Simulation summary

When full-Heusler GeMnRh2 is calculated with optB88-vdW, the spin magnetic moment of Rh is 0.00 μ_B and the spin magnetic moment of Mn is 3.54 μ_B.
When BiO9SmW2 (Pnma) (at the r2SCAN geometry) is calculated with r2SCANh (remark: 4f levels left out), the calculated band gap is 4.28 eV.